crystal  symmetry  method  electron effective mass [electron masses]
monoclinic BiBrMoO4  C2/m, No. 12  r2SCAN  1.60
orthorhombic CdO8P2Pd2  Fddd, No. 70  r2SCAN  0.95
monoclinic Cl4ORbV  C2, No. 5  r²SCAN+rVV10  5.20
triclinic S2SeSiTl2  P-1, No. 2  r²SCAN+rVV10  0.47
rhombohedral B2NiO6Si  R-3, No. 148  r²SCAN+U  7.70
monoclinic LiNaS3U  P2_1/m, No. 11  r2SCAN  7.50
Ba5(AsO4)3S  P21/m  r2SCAN  6.60
orthorhombic Cm2O2(CO3)  Cmcm, No. 63  r2SCAN  1.50
triclinic C4H12BN  P-1, No. 2  r²SCAN+rVV10  1.50
monoclinic LuP2S6Tl  P2_1, No. 4  r2SCAN  1.40
monoclinic Br9Rb3Sb2  P2_1/c, No. 14  r²SCAN+rVV10  0.85
Sr-celsian (strontium aluminosilicate)  C2/c, No. 15  r2SCAN  0.48
Mn2OF2  P1  r²SCAN+U  0.48
monoclinic AsHg3O5  P2_1/c, No. 14  r2SCAN  0.86
ZnH2SBr2  Cmc21  r²SCAN+rVV10  0.61
cubic AlLiNiTi  F-43m, No. 216  r2SCAN  1.80
pyrochlore neodymium zirconium oxide  -  r2SCAN  0.86
cubic Cl6GeMgRb2  Fm-3m, No. 225  r²SCAN+rVV10  0.46
FePdBr6  C2/m  r²SCAN+U+rVV10  0.89
K2PuNb3O12  R-3m  r2SCAN  1.40
TlY(BO3)2  R-3  r2SCAN  0.87
monoclinic La2O9Ti3  P2_1, No. 4  r2SCAN  2.50
orthorhombic AgF7Ir  Pnma, No. 62  r2SCAN  0.84
triclinic Cs3LaN18  P-1, No. 2  r2SCAN  35.00